When Y replacing B in zinc-blende boron phosphide (neutral, Y relaxed off-center) is calculated with PBEsol (partly with r²SCAN force constants) + T-matrix (remark: not checked against measurements; from a small supercell, whose images affect the defect strongly), the lowest phonon resonance frequency (sharp or broad resonance) in the scattering phase shifts is 2.1 THz.
We ran HSE06 (partly with r²SCAN force constants) + T-matrix on interstitial Al in 3C-silicon carbide (F-43m) (defect charge of +3) (remark: not checked against measurements; the defect's scattering is probably a little low; a charged defect's resonance can depend on the cell's size) and found that its lowest phonon resonance frequency (sharp or broad resonance) in the scattering phase shifts is 10 THz.
We ran PBEsol (partly with r²SCAN force constants) + T-matrix on Hf replacing Ge in rutile germania (P4_2/mnm) (charge state q = 0) (remark: not checked against measurements) and found that its lowest phonon resonance frequency (sharp or broad resonance) in the scattering phase shifts is 1.7 THz.
We ran HSE06 (partly with r²SCAN force constants) + T-matrix on gallium vacancies in α-gallium(III) oxide (defect charge of -3) (remark: not checked against measurements; the defect's scattering is probably a little low; a charged defect's resonance can depend on the cell's size; the change in the bonds probably reaches beyond the atoms calculated; a lower structure may have been missed; this charge state may not be the stable one) and found that its lowest phonon resonance frequency (sharp or broad resonance) in the scattering phase shifts is 3.3 THz.